DFT results

Q: What does rev-vdW-DF2 give for BH₂OH adsorbed on the Ru (0001) facet?
A: The zero-point energy change on adsorption is -0.03 eV, the net Bader charge on the adsorbate is -0.22 e, the work function change on adsorption (one adsorbate per 1.02 nm²) is -0.39 eV and the highest harmonic wavenumber of the adsorbate is 3598 cm-1.

Q: What does rev-vdW-DF2 give for cyclo[CH2CH2CH2CH2CHCH] adsorbed on Mo(110)?
A: The zero-point energy change on adsorption is -0.08 eV, the net Bader charge on the adsorbate is -0.76 e, the work function change on adsorption (one adsorbate per 1.12 nm²) is -0.81 eV and the highest harmonic wavenumber of the adsorbate is 2974 cm-1.

Task: estimate the rev-vdW-DF2 result for cyclo[CH₂CH₂CH₂CH₂CHCH](ads) on W(110).
Answer: zero-point energy change on adsorption -0.09 eV, net Bader charge on the adsorbate -0.81 e, work function change on adsorption (one adsorbate per 1.14 nm²) -0.90 eV and highest harmonic wavenumber of the adsorbate 2979 cm-1

Q: What does rev-vdW-DF2 give for SiFI₃ on Si-terminated Mo₃Si(110) (remark: some starts fell apart, so it may be short-lived)?
A: The zero-point energy change on adsorption is -0.01 eV, the net Bader charge on the adsorbate is -0.57 e, the work function change on adsorption (one adsorbate per 1.35 nm²) is 0.24 eV and the highest harmonic wavenumber of the adsorbate is 792 cm-1.

Task: estimate the rev-vdW-DF2 result for Si₃H₈(ads) on the mixed Mo–Si termination of tetragonal MoSi₂(110) (remark: an adsorbate has partly split).
Answer: zero-point energy change on adsorption -0.07 eV, net Bader charge on the adsorbate -0.66 e, work function change on adsorption (one adsorbate per 1.25 nm²) 0.17 eV and highest harmonic wavenumber of the adsorbate 2126 cm-1

Task: estimate the rev-vdW-DF2 result for Al(C₂H₅)F₂ on Al-terminated Al₃Ta(110).
Answer: zero-point energy change on adsorption 0 eV, net Bader charge on the adsorbate -0.85 e, work function change on adsorption (one adsorbate per 1.4 nm²) 0.15 eV and highest harmonic wavenumber of the adsorbate 2962 cm-1

Q: What does rev-vdW-DF2 give for HCOOH adsorbed on the Ni (111) facet?
A: The zero-point energy change on adsorption is 0.01 eV, the net Bader charge on the adsorbate is -0.05 e, the work function change on adsorption (one adsorbate per 0.85 nm²) is -0.76 eV and the highest harmonic wavenumber of the adsorbate is 3001 cm-1.

Q: What does rev-vdW-DF2 give for SiH₃Cl on Co/Si-terminated CoSi₂(110) (remark: some starts fell apart, so it may be short-lived)?
A: The zero-point energy change on adsorption is 0.02 eV, the net Bader charge on the adsorbate is 0.01 e, the work function change on adsorption (one adsorbate per 1.21 nm²) is -0.54 eV and the highest harmonic wavenumber of the adsorbate is 2202 cm-1.

Q: What does rev-vdW-DF2 give for POF₃ adsorbed on the Co (0001) facet (remark: some starts fell apart, so it may be short-lived)?
A: The zero-point energy change on adsorption is 0.02 eV, the net Bader charge on the adsorbate is -0.05 e, the work function change on adsorption (one adsorbate per 0.85 nm²) is -0.90 eV and the highest harmonic wavenumber of the adsorbate is 1293 cm-1.

Task: estimate the rev-vdW-DF2 result for adsorbed WF₆ on Si-terminated tetragonal WSi₂(112).
Answer: zero-point energy change on adsorption -0.03 eV, net Bader charge on the adsorbate -1.35 e, work function change on adsorption (one adsorbate per 1.24 nm²) 0.50 eV and highest harmonic wavenumber of the adsorbate 679 cm-1

Task: estimate the rev-vdW-DF2 result for CH₃I adsorbed on Al-terminated theta-CuAl₂(001).
Answer: zero-point energy change on adsorption 0 eV, net Bader charge on the adsorbate -0.13 e, work function change on adsorption (one adsorbate per 1.46 nm²) -0.38 eV and highest harmonic wavenumber of the adsorbate 3111 cm-1

Q: What does rev-vdW-DF2 give for (CH₃)₃CNH₂ on Si-terminated Mo₅Si₃(110)?
A: The zero-point energy change on adsorption is 0.06 eV, the net Bader charge on the adsorbate is 0.04 e, the work function change on adsorption (one adsorbate per 1.01 nm²) is -1.00 eV and the highest harmonic wavenumber of the adsorbate is 3322 cm-1.

Q: What does rev-vdW-DF2 give for CH₃I adsorbed on CsCl-type RuSi(110) with Ru/Si termination?
A: The zero-point energy change on adsorption is 0.02 eV, the net Bader charge on the adsorbate is 0.15 e, the work function change on adsorption (one adsorbate per 0.97 nm²) is -0.91 eV and the highest harmonic wavenumber of the adsorbate is 3101 cm-1.

Task: estimate the rev-vdW-DF2 result for cyclo[C(O)CH₂CHCHCHCHCHCH](ads) on Cu(111).
Answer: zero-point energy change on adsorption -0.05 eV, net Bader charge on the adsorbate -0.80 e, work function change on adsorption (one adsorbate per 0.9 nm²) -0.97 eV and highest harmonic wavenumber of the adsorbate 3049 cm-1

Task: estimate the rev-vdW-DF2 result for chd adsorbed on Si-terminated C49-TiSi2(021) (axes a < c < b) (chd: 1,3-cyclohexadiene).
Answer: zero-point energy change on adsorption 0.02 eV, net Bader charge on the adsorbate -1.15 e, work function change on adsorption (one adsorbate per 1.36 nm²) -0.63 eV and highest harmonic wavenumber of the adsorbate 2962 cm-1

Task: estimate the rev-vdW-DF2 result for adsorbed SiH₂Cl₂ on the silicon-terminated (210) surface of TiSi (indexed with b < c < a).
Answer: zero-point energy change on adsorption -0.02 eV, net Bader charge on the adsorbate -0.90 e, work function change on adsorption (one adsorbate per 0.97 nm²) 0.20 eV and highest harmonic wavenumber of the adsorbate 2146 cm-1

Task: estimate the rev-vdW-DF2 result for SiF₂ adsorbed on the Ir (111) facet.
Answer: zero-point energy change on adsorption 0.06 eV, net Bader charge on the adsorbate 0.70 e, work function change on adsorption (one adsorbate per 1.03 nm²) 0.34 eV and highest harmonic wavenumber of the adsorbate 853 cm-1

Task: estimate the rev-vdW-DF2 result for adsorbed cyclo[C(CH₂CH₃)(SiI₃)CHCHCHCH] on the Ni-terminated δ-Ni₂Si(100) surface (axes b < a < c).
Answer: zero-point energy change on adsorption 0 eV, net Bader charge on the adsorbate -0.25 e, work function change on adsorption (one adsorbate per 1.57 nm²) -0.09 eV and highest harmonic wavenumber of the adsorbate 3088 cm-1

Task: estimate the rev-vdW-DF2 result for cyclo[CH2CH2CH2CHCH] adsorbed on Al-terminated Al3Ti(110).
Answer: zero-point energy change on adsorption 0.01 eV, net Bader charge on the adsorbate -0.07 e, work function change on adsorption (one adsorbate per 1.4 nm²) -0.48 eV and highest harmonic wavenumber of the adsorbate 3087 cm-1

Task: estimate the rev-vdW-DF2 result for CH₃CCH on Al-terminated RuAl(100) (remark: the program warned about an electronic state).
Answer: zero-point energy change on adsorption 0.04 eV, net Bader charge on the adsorbate -1.48 e, work function change on adsorption (one adsorbate per 1.07 nm²) 0.51 eV and highest harmonic wavenumber of the adsorbate 2953 cm-1

Q: What does rev-vdW-DF2 give for Ni(EtCp)2 adsorbed on Ni/Si-terminated NiSi(111)?
A: The zero-point energy change on adsorption is 0.04 eV, the net Bader charge on the adsorbate is -0.92 e, the work function change on adsorption (one adsorbate per 1.54 nm²) is -0.60 eV and the highest harmonic wavenumber of the adsorbate is 3152 cm-1.

Task: estimate the rev-vdW-DF2 result for Al(C₂H₅)₂F on Al/Ni-terminated NiAl(110).
Answer: zero-point energy change on adsorption -0.01 eV, net Bader charge on the adsorbate -0.24 e, work function change on adsorption (one adsorbate per 0.94 nm²) -0.07 eV and highest harmonic wavenumber of the adsorbate 2984 cm-1

Q: What does rev-vdW-DF2 give for Co(tmeda)Cl2 adsorbed on Al/Co-terminated CoAl(110) (tmeda: tetramethylethylenediamine) (remark: some starts fell apart, so it may be short-lived)?
A: The zero-point energy change on adsorption is 0.01 eV, the net Bader charge on the adsorbate is -0.68 e, the work function change on adsorption (one adsorbate per 1.6 nm²) is -1.37 eV and the highest harmonic wavenumber of the adsorbate is 3065 cm-1.

Task: estimate the rev-vdW-DF2 result for Ni(CH₂CHCH₂)₂ on Si-terminated NiSi₂(111).
Answer: zero-point energy change on adsorption 0.03 eV, net Bader charge on the adsorbate -1.21 e, work function change on adsorption (one adsorbate per 1.15 nm²) -0.55 eV and highest harmonic wavenumber of the adsorbate 3102 cm-1